Calculated properties

compound	case	theory	remark	result
an adlayer of atomic H on Si/Ti-terminated C54-TiSi2(131) (axes a < b < c)	1.11 nm² cell	optB88-vdW//rev-vdW-DF2	not checked against measurements	mean formation energy per adsorbate (0.9 per nm², against H2(g)) -0.22 eV; mean formation energy per adsorbate (2.7 per nm², against H2(g)) -0.20 eV; mean formation energy per adsorbate (5.4 per nm², against H2(g)) -0.17 eV; mean formation energy per adsorbate (8.1 per nm², against H2(g)) -0.17 eV; mean formation energy per adsorbate (10.9 per nm², against H2(g)) -0.18 eV; mean formation energy per adsorbate (13.6 per nm², against H2(g)) -0.17 eV
an adlayer of atomic Sc on Al/Sc-terminated Al3Sc(111)	1.16 nm² cell	r2SCAN+rVV10//rev-vdW-DF2	not checked against measurements	mean formation energy per adsorbate (0.9 per nm², against Sc(s)) 0.40 eV; mean formation energy per adsorbate (11.2 per nm², against Sc(s)) 0.03 eV; mean formation energy per adsorbate (13.8 per nm², against Sc(s)) 0.29 eV
adlayer of CH$_{3}$C on the Si-terminated (10$\bar{1}$2) surface of TaSi$_{2}$	lateral cell area: 1.53 nm²	RPBE//rev-vdW-DF2	not checked against measurements; the surface itself rearranges	mean formation energy per adsorbate (7.9 per nm², against CH4(g) and H2(g)) 2.77 eV; mean formation energy per adsorbate (8.5 per nm², against CH4(g) and H2(g)) 2.87 eV; mean formation energy per adsorbate (9.8 per nm², against CH4(g) and H2(g)) 3.13 eV; mean formation energy per adsorbate (10.5 per nm², against CH4(g) and H2(g)) 3.29 eV
an adlayer of Cp on Ir(111)	1.61 nm² cell	RPBE//rev-vdW-DF2	not checked against measurements; at best metastable in rev-vdW-DF2; a forced packing, past saturation	mean formation energy per adsorbate (5.0 per nm², against CH4(g) and H2(g)) 7.98 eV
an adlayer of atomic Ta on Al-terminated Al3Ta(110)	1.4 nm² cell	rev-vdW-DF2	not checked against measurements; lies above a mixture of thinner and denser layers in rev-vdW-DF2	mean formation energy per adsorbate (15.8 per nm², against Ta(s)) 0.73 eV
an adlayer of CH3O on Ru(10-11)	0.93 nm² cell	rev-vdW-DF2	the surface itself rearranges	mean formation energy per adsorbate (13.0 per nm², against CH4(g), H2O(g) and H2(g)) 1.39 eV
CH$_{2}$CHCH$_{2}$/Mo(111)	lateral cell area: 1.2 nm²	RPBE//rev-vdW-DF2	-	mean formation energy per adsorbate (0.8 per nm², against CH4(g) and H2(g)) 2.69 eV; mean formation energy per adsorbate (1.7 per nm², against CH4(g) and H2(g)) 2.79 eV; mean formation energy per adsorbate (2.5 per nm², against CH4(g) and H2(g)) 2.80 eV; mean formation energy per adsorbate (3.3 per nm², against CH4(g) and H2(g)) 2.87 eV; mean formation energy per adsorbate (4.2 per nm², against CH4(g) and H2(g)) 3.02 eV; mean formation energy per adsorbate (5.0 per nm², against CH4(g) and H2(g)) 3.34 eV
adlayer of MoCp on Si-terminated tetragonal MoSi2(112)	lateral cell area: 1.24 nm²	rev-vdW-DF2	not checked against measurements	mean formation energy per adsorbate (0.8 per nm², against Mo(s), CH4(g) and H2(g)) 3.36 eV; mean formation energy per adsorbate (1.6 per nm², against Mo(s), CH4(g) and H2(g)) 3.38 eV; mean formation energy per adsorbate (2.4 per nm², against Mo(s), CH4(g) and H2(g)) 3.47 eV; mean formation energy per adsorbate (3.2 per nm², against Mo(s), CH4(g) and H2(g)) 3.52 eV; mean formation energy per adsorbate (4.0 per nm², against Mo(s), CH4(g) and H2(g)) 4.15 eV
an adlayer of CHC on Al-terminated γ-TiAl(110)	1.37 nm² cell	RPBE//rev-vdW-DF2	not checked against measurements; the surface itself rearranges	mean formation energy per adsorbate (8.8 per nm², against CH4(g) and H2(g)) 3.56 eV
CH$_{3}$C(ads) layer on NiSi(010) (Ni/Si-term., b < a < c)	lateral cell area: 1.16 nm²	optB88-vdW//rev-vdW-DF2	not checked against measurements	mean formation energy per adsorbate (0.9 per nm², against CH4(g) and H2(g)) 1.42 eV; mean formation energy per adsorbate (1.7 per nm², against CH4(g) and H2(g)) 1.43 eV; mean formation energy per adsorbate (3.5 per nm², against CH4(g) and H2(g)) 1.48 eV
CH-covered Si-terminated HfSi(210) surface (cell axes b < c < a)	lateral cell area: 1.07 nm²	r2SCAN+rVV10//rev-vdW-DF2	not checked against measurements	mean formation energy per adsorbate (0.9 per nm², against CH4(g) and H2(g)) 1.15 eV; mean formation energy per adsorbate (3.7 per nm², against CH4(g) and H2(g)) 1.20 eV; mean formation energy per adsorbate (5.6 per nm², against CH4(g) and H2(g)) 1.31 eV; mean formation energy per adsorbate (7.5 per nm², against CH4(g) and H2(g)) 1.37 eV; mean formation energy per adsorbate (8.4 per nm², against CH4(g) and H2(g)) 1.45 eV; mean formation energy per adsorbate (9.4 per nm², against CH4(g) and H2(g)) 1.54 eV
CH$_{3}$O-covered Si-terminated TiSi(210) surface (cell axes b < c < a)	lateral cell area: 0.97 nm²	rev-vdW-DF2	not checked against measurements	mean formation energy per adsorbate (1.0 per nm², against CH4(g), H2O(g) and H2(g)) -0.14 eV; mean formation energy per adsorbate (2.1 per nm², against CH4(g), H2O(g) and H2(g)) -0.15 eV; mean formation energy per adsorbate (3.1 per nm², against CH4(g), H2O(g) and H2(g)) -0.12 eV; mean formation energy per adsorbate (4.1 per nm², against CH4(g), H2O(g) and H2(g)) -0.11 eV; mean formation energy per adsorbate (6.2 per nm², against CH4(g), H2O(g) and H2(g)) 0.00 eV; mean formation energy per adsorbate (8.2 per nm², against CH4(g), H2O(g) and H2(g)) 0.13 eV
CH/Rh(211)	lateral cell area: 1.07 nm²	r2SCAN+rVV10//rev-vdW-DF2	the slab's lower magnetic state isn't used	mean formation energy per adsorbate (0.9 per nm², against CH4(g) and H2(g)) 0.50 eV; mean formation energy per adsorbate (3.7 per nm², against CH4(g) and H2(g)) 0.57 eV; mean formation energy per adsorbate (5.6 per nm², against CH4(g) and H2(g)) 0.59 eV; mean formation energy per adsorbate (7.5 per nm², against CH4(g) and H2(g)) 0.71 eV; mean formation energy per adsorbate (9.4 per nm², against CH4(g) and H2(g)) 0.87 eV; mean formation energy per adsorbate (11.2 per nm², against CH4(g) and H2(g)) 0.98 eV
an adlayer of atomic I on Si-terminated CoSi2(111)	1.12 nm² cell	RPBE//rev-vdW-DF2	not checked against measurements	mean formation energy per adsorbate (0.9 per nm², against I2(g)) -0.97 eV; mean formation energy per adsorbate (1.8 per nm², against I2(g)) -0.96 eV; mean formation energy per adsorbate (2.7 per nm², against I2(g)) -0.95 eV; mean formation energy per adsorbate (3.6 per nm², against I2(g)) -0.91 eV; mean formation energy per adsorbate (4.5 per nm², against I2(g)) -0.85 eV; mean formation energy per adsorbate (5.4 per nm², against I2(g)) -0.76 eV
an adlayer of Al(CH3) on Al/Ni-terminated NiAl(110)	0.94 nm² cell	RPBE//rev-vdW-DF2	not checked against measurements; the surface itself rearranges	mean formation energy per adsorbate (10.7 per nm², against Al(s), CH4(g) and H2(g)) 0.82 eV
Co adatom layer on Co/Si-terminated CoSi(100)	lateral cell area: 1.17 nm²	rev-vdW-DF2	not checked against measurements; the surface itself rearranges; lies above a mixture of thinner and denser layers in rev-vdW-DF2	mean formation energy per adsorbate (5.1 per nm², against Co(s)) 0.74 eV; mean formation energy per adsorbate (7.7 per nm², against Co(s)) 0.69 eV; mean formation energy per adsorbate (10.2 per nm², against Co(s)) 0.62 eV
CN on Al-terminated theta-CuAl$_{2}$(001)	lateral cell area: 1.46 nm²	rev-vdW-DF2	not checked against measurements; the surface itself rearranges; may be far too high, as forms that rebuild the surface were set aside	mean formation energy per adsorbate (9.6 per nm², against CH4(g), NH3(g) and H2(g)) 2.46 eV
adlayer of RuCp on Al-terminated RuAl(100)	lateral cell area: 1.61 nm²	rev-vdW-DF2	not checked against measurements; the program warned about an electronic state	mean formation energy per adsorbate (4.3 per nm², against Ru(s), CH4(g) and H2(g)) 5.39 eV
Br adatom overlayer on Si-terminated WSi$_{2}$(112) (tetragonal phase)	lateral cell area: 1.24 nm²	optB88-vdW//rev-vdW-DF2	not checked against measurements; the surface itself rearranges; may be far too high, as forms that rebuild the surface were set aside	mean formation energy per adsorbate (10.5 per nm², against Br2(g)) -1.24 eV
Cp-covered Al/Co-terminated CoAl(110)	lateral cell area: 1.6 nm²	r2SCAN+rVV10//rev-vdW-DF2	not checked against measurements; a forced packing, past saturation; the slab's lower magnetic state isn't used	mean formation energy per adsorbate (5.0 per nm², against CH4(g) and H2(g)) 6.18 eV
B adlayer on the Cu(111) surface	lateral cell area: 0.9 nm²	optB88-vdW//rev-vdW-DF2	lies above a mixture of thinner and denser layers in rev-vdW-DF2	mean formation energy per adsorbate (17.7 per nm², against BH3(g) and H2(g)) -0.59 eV; mean formation energy per adsorbate (22.2 per nm², against BH3(g) and H2(g)) -0.63 eV
atomic F adlayer on Si-terminated NbSi$_{2}$(10$\bar{1}$2)	lateral cell area: 1.53 nm²	r2SCAN+rVV10//rev-vdW-DF2	not checked against measurements; the surface itself rearranges; may be far too high, as forms that rebuild the surface were set aside	mean formation energy per adsorbate (16.3 per nm², against F2(g)) -4.12 eV; mean formation energy per adsorbate (17.6 per nm², against F2(g)) -4.11 eV; mean formation energy per adsorbate (19.6 per nm², against F2(g)) -4.05 eV
MeCp adlayer on the Pt(111) surface	lateral cell area: 1.69 nm²	RPBE//rev-vdW-DF2	not checked against measurements	mean formation energy per adsorbate (0.6 per nm², against CH4(g) and H2(g)) 6.65 eV; mean formation energy per adsorbate (1.2 per nm², against CH4(g) and H2(g)) 6.80 eV; mean formation energy per adsorbate (1.8 per nm², against CH4(g) and H2(g)) 6.93 eV; mean formation energy per adsorbate (2.4 per nm², against CH4(g) and H2(g)) 7.08 eV; mean formation energy per adsorbate (3.0 per nm², against CH4(g) and H2(g)) 7.68 eV; mean formation energy per adsorbate (4.1 per nm², against CH4(g) and H2(g)) 8.14 eV
adlayer of Cp on Ru/Si-terminated CsCl-type RuSi(110)	lateral cell area: 1.7 nm²	optB88-vdW//rev-vdW-DF2	not checked against measurements	mean formation energy per adsorbate (0.6 per nm², against CH4(g) and H2(g)) 5.18 eV; mean formation energy per adsorbate (1.2 per nm², against CH4(g) and H2(g)) 5.14 eV; mean formation energy per adsorbate (1.8 per nm², against CH4(g) and H2(g)) 5.27 eV; mean formation energy per adsorbate (2.4 per nm², against CH4(g) and H2(g)) 5.27 eV; mean formation energy per adsorbate (2.9 per nm², against CH4(g) and H2(g)) 5.38 eV; mean formation energy per adsorbate (3.5 per nm², against CH4(g) and H2(g)) 5.49 eV
OH/Ni(111)	lateral cell area: 0.85 nm²	r2SCAN+rVV10//rev-vdW-DF2	not checked against measurements	mean formation energy per adsorbate (1.2 per nm², against H2O(g) and H2(g)) -0.72 eV
adlayer of NH on the Si-terminated (111) surface of NiSi$_{2}$	lateral cell area: 1.15 nm²	optB88-vdW//rev-vdW-DF2	not checked against measurements	mean formation energy per adsorbate (0.9 per nm², against NH3(g) and H2(g)) 0.28 eV
adlayer of SiH$_{3}$ on the Si-terminated (110) surface of Mo$_{3}$Si	lateral cell area: 1.35 nm²	r2SCAN+rVV10//rev-vdW-DF2	not checked against measurements	mean formation energy per adsorbate (0.7 per nm², against SiH4(g) and H2(g)) -1.31 eV; mean formation energy per adsorbate (3.0 per nm², against SiH4(g) and H2(g)) -1.29 eV; mean formation energy per adsorbate (3.7 per nm², against SiH4(g) and H2(g)) -1.11 eV; mean formation energy per adsorbate (4.4 per nm², against SiH4(g) and H2(g)) -0.98 eV; mean formation energy per adsorbate (5.9 per nm², against SiH4(g) and H2(g)) -0.83 eV
an adlayer of CN on Mo/N-terminated β-Mo2N(001)	1.08 nm² cell	optB88-vdW//rev-vdW-DF2	not checked against measurements; the surface itself rearranges	mean formation energy per adsorbate (10.2 per nm², against CH4(g), NH3(g) and H2(g)) 2.27 eV; mean formation energy per adsorbate (11.1 per nm², against CH4(g), NH3(g) and H2(g)) 2.42 eV; mean formation energy per adsorbate (13.0 per nm², against CH4(g), NH3(g) and H2(g)) 2.67 eV
an adlayer of EtCp on Al/Ir-terminated IrAl(110)	1.02 nm² cell	r2SCAN+rVV10//rev-vdW-DF2	not checked against measurements	mean formation energy per adsorbate (1.0 per nm², against CH4(g) and H2(g)) 6.40 eV; mean formation energy per adsorbate (2.0 per nm², against CH4(g) and H2(g)) 6.34 eV; mean formation energy per adsorbate (2.9 per nm², against CH4(g) and H2(g)) 6.72 eV; mean formation energy per adsorbate (3.9 per nm², against CH4(g) and H2(g)) 6.92 eV
adsorbed C atoms on the Si-terminated IrSi(011) facet (b < a < c setting)	lateral cell area: 1.57 nm²	optB88-vdW//rev-vdW-DF2	not checked against measurements; the surface itself rearranges; at best metastable in rev-vdW-DF2	mean formation energy per adsorbate (10.2 per nm², against CH4(g) and H2(g)) 2.89 eV; mean formation energy per adsorbate (10.8 per nm², against CH4(g) and H2(g)) 2.91 eV; mean formation energy per adsorbate (11.4 per nm², against CH4(g) and H2(g)) 2.96 eV
adlayer of (CH$_{3}$)$_{3}$CN on the Si-terminated (110) surface of Mo$_{5}$Si$_{3}$	lateral cell area: 1.68 nm²	RPBE//rev-vdW-DF2	not checked against measurements	mean formation energy per adsorbate (4.2 per nm², against CH4(g), NH3(g) and H2(g)) 4.41 eV
layer of O atoms adsorbed on Sc/Si-terminated ScSi(010) (lattice constants c < a < b)	lateral cell area: 1.16 nm²	RPBE//rev-vdW-DF2	not checked against measurements; the program warned about an electronic state	mean formation energy per adsorbate (0.9 per nm², against O2(g)) -3.67 eV